First-principles data

Q: What does r2SCAN give for substitutional magnesium on the carbon site in 3C-SiC (charge +1, 1 unpaired electron, Mg relaxed off the site, like an interstitial beside a vacancy) (remark: rough, as its electronic state depends on the k-points)?
A: The distance of the magnesium atom from its nominal lattice position is 1.32 angstrom.